First-principles data

r2SCAN with semicore states gives an O atom (bonded to 2 In and 2 Zn at 1.96 to 2.23 Å) in amorphous In-Ga-Zn oxide (In:Ga:Zn = 3:1:1) (defect-free, quenched sample 2) (remark: such values missed their lab check; a learned potential made the glass) an electric quadrupole coupling constant C_Q of the O-17 nucleus of 2.98 MHz. transition-state theory on HSE06-D3(BJ)//r2SCAN+rVV10 predicts that the etch step (*Ge)(*GeH)(*Si)Si(OH) + H2O(g) → (*Ge)(*GeH)Si(OH)2 + *SiH (H2O breaking the Si-Si back bond) on Si$_{0.5}$Ge$_{0.5}$(100) surface with OH on the Si atom and H on the Ge atom of every dimer, on alternating sides of the dimer row (1.22 nm² surface cell, reaction at Si breaking its 2.36 Å bond, initial-state bond distances 1.66 Å (O), 2.36 Å (Si), 2.40 Å (Ge) and 2.47 Å (Ge)) (remark: r2SCAN+rVV10 missed its lab check on barriers; one random arrangement of the alloy) has a log10 of the elementary-step rate per free surface site in s⁻¹ from the gas at p = 1 Torr and T = 25 °C of -16.6, a log10 of the elementary-step rate per free surface site in s⁻¹ from the gas at p = 1 Torr and T = 250 °C of -8.8, a log10 of the elementary-step rate per free surface site in s⁻¹ from the gas at p = 1 Torr and T = 600 °C of -4.6, a log₁₀[k(25 °C)/s⁻¹] for reaction from the adsorbed complex of -15.6, a log₁₀[k(250 °C)/s⁻¹] for reaction from the adsorbed complex of -3.7 and a log₁₀[k(600 °C)/s⁻¹] for reaction from the adsorbed complex of 2.6. PBEsol on rescaled r2SCAN geometries predicts that a free-standing [111] NW (diameter 0.44 nm) of ZrN (zirconium nitride) (Fm$\bar{3}$m) (periodic Zr$_{5}$N$_{5}$ cell of 10 atoms, current parallel to the wire, at 300 K) (remark: not checked against measurements; gapped, so only thermal carriers conduct and the value is very unsure) has a conductance in the ballistic limit of 0.0080 G₀, a specific ballistic conductance G$_{b}$/A of 0.0041 ×10¹⁵ S/m², a ratio of ballistic conductance per cross-sectional area to that of the bulk of 0.0035 and a relative conductivity σ/σ$_{bulk}$ (constant-τ approximation, same τ for both) of 0.0002. r2SCAN+rVV10 gives the reaction O-H* + InMe3 → O-InMe2* + CH4 (InMe3 = trimethylindium) at a full inhibitor layer of (dimethylamino)trimethylsilane (bound by SiMe3(NMe2) + H* → SiC3H9* + C2H7N; 2.8 per nm²), less one molecule per cell, on OH-terminated amorphous SiO$_{2}$ (4.1 OH nm⁻²) (in-plane cell area 1.45 nm²) (remark: one patch of a glass that a learned potential made; the slab has a lower form) a r‡(H–C) for the reacting atoms of 1.52 Å, a reacting In-O distance at the transition state (shorter of two) of 2.41 Å, a larger reactive In-O separation at the transition state of 2.69 Å, a r‡(O–H) for the reacting atoms of 1.13 Å and a r‡(In–C) for the reacting atoms of 2.42 Å. r²SCAN gives an O vacancy paired with an O vacancy (V$_{O}$–V$_{O}$) in ferroelectric orthorhombic HfO$_{2}$ (energetically preferred configuration in each charge state) (remark: the pair may not be bound; a doubtful electronic state; not checked against measurements) a double donor level (2+/+) above E$_{v}$ of 2.94 eV, a pressure coefficient of ε(+2/+1) − E$_{V}$ of -12 meV/GPa and a pressure coefficient of the energy separation from the (+2/+1) level up to the CBM of 24 meV/GPa. GGA-PBEsol gives La replacing Hf in the TiN(001)/m-HfO$_{2}$(010)/TiN(001) stack with 3.7 additional O per square nanometre (2.8 Å from the outer electrode plane, interface 1, nearest neighbours 6 O, 9.4×10¹³ per cm²) (remark: one site in one model; only its sign was checked against measurements) a change in the barrier to electrons at the gate electrode (positive when the effective work function goes up) of 0.23 eV. ωB97M-V/C-PCM//B3LYP-D4 predicts that the aqueous cleavage of the Ga-N bond of GaCl2(H2O)-NH2 (a cluster model of GaN) by H3PO4 (3 further explicit waters, etchant at 1 mol/L, a path on which the metal first binds the new group) (remark: this method missed its lab check; includes the metal's uptake of water; the metal may hold too few waters) has a ΔG of the reactant complex vs. separated reactants (25 °C) of 26.2 kJ mol⁻¹, a Gibbs free energy change from the separated reactants to the bond-intact intermediate bearing a new non-water ligand on the metal center at 25 °C of -13.6 kJ mol⁻¹, a Gibbs free energy change ΔG on going from the separated reactants to the second TS (Ga–N scission) at 25 °C of 46.1 kJ mol⁻¹ and a Gibbs energy ΔG of the post-reactive complex relative to the reactants at infinite separation (25 °C) of -20.6 kJ mol⁻¹. optB88-vdW//r2SCAN+rVV10 gives the reaction [C5H7O2]* + MoO2Br2 → Br* + [C5H7O2]MoO2Br at a full inhibitor layer of acetylacetone (enol) (bound by Hacac + NH2* → C5H7O2* + NH3; 3.4 per nm²) on amorphous Si3N4 with 4.3 NH2 and 4.3 NH per nm² (1.16 nm² cell) (remark: not checked against measurements; a higher saddle may lie on the way; its edge-sharing tetrahedra may be unusually reactive; one patch of a glass that a learned potential made; the slab has a lower form) an energy of the transition state with respect to the separated reactants of 2.35 eV and an activation energy from the adsorbed state of 3.34 eV. a collision-limit estimate on ωB97M-V//PBE0-D3(BJ) predicts that the gas-phase reaction [Ga(NEt2)]2 → 2 Ga(NEt2) (remark: not checked against measurements) has a maximum possible log10 k∞ at 200 °C, k∞ in s⁻¹ of 10.3, a maximum possible log10 k∞ at 300 °C, k∞ in s⁻¹ of 11.8 and a maximum possible log10 k∞ at 400 °C, k∞ in s⁻¹ of 12.9. harmonic transition-state theory on rev-vdW-DF2 gives the fragmentation of surface-bound Al(CH$_{3}$CH(CH$_{2}$)CH$_{3}$)(acac) into Al(CH$_{3}$CH(CH$_{2}$)CH$_{3}$) and acetylacetonate adsorbates on CoAl(110) terminated by aluminum and cobalt (acac: acetylacetonate) (remark: this method missed its lab check on barriers; the program warned about an electronic state; the saddle has no imaginary mode on a rigid slab; DFT didn't follow the whole path) a log10 k$_{fwd}$ (s⁻¹) at 200 °C of 4.8, a log10 k$_{fwd}$ (s⁻¹) at 300 °C of 6.3 and a log10 k$_{fwd}$ (s⁻¹) at 400 °C of 7.4. r²SCAN predicts that a Zn atom (bonded to 4 O; 3.88 Å from the defect) at interstitial H (charge +1; as a hydroxyl; nearest metals Ga at 2.4 Å, Ga at 2.6 Å, Zn at 2.7 Å, Zn at 2.9 Å and In at 3.2 Å) in amorphous InGaZnO$_{4}$ with a low mass density of 4.75 g cm⁻³ (remark: such values missed their lab check; a learned potential made the glass) has a zinc-67 quadrupolar coupling C_Q of 14.9 MHz and an EFG asymmetry parameter η of 0.45. r2SCAN+rVV10//rev-vdW-DF2 gives HCOOH(a) → CHOH(a) + O(a) on the Mo(111) facet (remark: the same calculation in rev-vdW-DF2 missed its lab check) a forward barrier E$_{a}$,fwd, referenced to the adsorbed reactant of 0.77 eV and a transition-state energy relative to the gas-phase reactant of -1.20 eV. ωB97X-D3(BJ) gives gaseous PdCp(allyl)⁺ (doublet, cation of: (allyl)(cyclopentadienyl)palladium) a zero-point vibrational energy (ZPVE) of 4.238 eV. harmonic transition-state theory on optB88-vdW//rev-vdW-DF2 predicts that the reaction SiClN(C(CH3)(NCH3))(CH3)* → SiN(C(CH3)(NCH3))(CH3)* + Cl* on Si-terminated IrSi(011) (axes b < a < c) (remark: the same calculation in rev-vdW-DF2 missed its lab check on barriers; the saddle has no imaginary mode on a rigid slab) has a log10 k$_{fwd}$ (s⁻¹) at 200 °C of 6.2, a log10 k$_{fwd}$ (s⁻¹) at 300 °C of 7.2, a log10 k$_{fwd}$ (s⁻¹) at 400 °C of 8.0 and a log₁₀(k_−1/s⁻¹), reverse step, per site with θ = 1 for each reacting adsorbate, T = 300 °C of 6.8. LAK on r2SCAN geometries predicts that an In atom (bonded to 5 O at 2.06 to 2.29 Å) in amorphous indium gallium zinc oxide with an atomic ratio of In:Ga:Zn = 4:2:3 (quenched sample no. 5, free of defects) (remark: such values missed their lab check, which had only other elements; a learned potential made the glass) has a ¹¹⁵In nuclear quadrupole coupling constant (C_Q) of -104 MHz. DD-PBE0 on HSE06 geometries gives a Si dopant on a Ga site paired with a native O interstitial (Si$_{Ga}$–O$_{i}$) in beta-Ga$_{2}$O$_{3}$ (charge 0, spin 1/2, on the Ga site with 4 O at a mean 1.84 Å, about C1 symmetry, nucleus: Ga with 6 O at 1.92 to 2.09 Å, 3.38 Å from the atom with the most spin) (remark: this charge is never the stable one) a ⁶⁹Ga quadrupolar coupling constant C$_{Q}$ of -12.9 MHz and a Voronoi spin population of the atom of -0.001 electrons.